Q: What does r²SCAN+U give for InV2O6 (space group C2)?
A: The Curie temperature TC is 19 K, the MFA critical temperature Tc is 24 K, the paramagnetic Curie–Weiss temperature is 24 K, the bandwidth of the spin-wave dispersion is 17 meV, the spin-wave stiffness coefficient is 59 meV Å² and the Aex is 0.24 pJ/m.

Q: What does r²SCAN+U give for SrV3(BO3)4 (space group P1)?
A: The Curie temperature TC is 88 K, the MFA critical temperature Tc is 215 K, the paramagnetic Curie–Weiss temperature is 188 K, the bandwidth of the spin-wave dispersion is 151 meV, the spin-wave stiffness coefficient is 81 meV Å² and the Aex is 0.80 pJ/m.